Computed values

Within DFT-PBEsol, Tc<sub>6</sub>Re<sub>8</sub>W<sub>9</sub>Ti<sub>9</sub> [Fm-3m, cubic] is found to have a computed band gap of 0.00 eV.